DFT results

DFT-r2SCAN predicts that NTiV (P4/nmm) has an enthalpy of formation of -1.36 eV/atom.

rVV10 gives Br2O4Sr (Ccce) an enthalpy of formation of -1.04 eV/atom.

SevenNet-0 (machine-learned potential) gives Ti2PtNiCu2Al2 (P-4m2) an enthalpy of formation of -0.61 eV/atom.

DFT (LDA) predicts that AlCuNb (P63/mmc) has an enthalpy of formation of -0.18 eV/atom.

MS-B86bl gives Hf2Se6Ti (R-3) (remark: doubtful: it includes the strain energy of another functional's geometry) an enthalpy of formation of -1.23 eV/atom.

RPA@r2SCAN predicts that PdTa2 (I4/mmm) has an enthalpy of formation of -0.22 eV/atom.

DFT-HSE06 gives Al5AsSb4 (R3m) (remark: doubtful: it includes the strain energy of another functional's geometry) an enthalpy of formation of -0.33 eV/atom.

rMS-RPBEl gives Ge2HfTe2Ti (P4mm) an enthalpy of formation of -0.66 eV/atom.